Calculated properties

AlCl₃ on the Si(100)-(2×1):F surface, one F on every dimer atom, molecular adsorption, coverage 0.85 nm⁻²
functional: r²SCAN+rVV10
remark: at best metastable, as a reacted form is lower in r2SCAN+rVV10
d_min(Al_ads-F_surf): 1.87 Å
largest Δd(Al-Cl) on adsorption: 0.053 Å